We ran DFT (r2SCAN) on the V-W compound VW₃ in No. 71 (-0.8% biaxial strain in the (010) plane) and found that its DOS near E_F (about ±0.2 eV) is 0.378 states/eV per atom, its average band velocity magnitude at E_F is 7.151 10⁵ m/s, its E_strain is 3.062 meV per atom and its average in-plane stress (tensile positive) is -3.895 GPa.
We ran rev-vdW-DF2 on 1T-niobium(IV) selenide and found that its DOS near E_F (about ±0.2 eV) is 0.580 states/eV per atom and its average band velocity magnitude at E_F is 4.825 10⁵ m/s.